When bare m-ZrO2(-111) with adsorbed HF (coverage 0.75 per nm², reacted: split into F (on Zr) and H (on O), 1 F-H bond opened) is calculated with RPBE-D3//r2SCAN+rVV10 (remark: not checked against measurements; other products may be lower), the reactive adsorption energy relative to the gas-phase molecule (negative = exothermic) is -1.61 eV.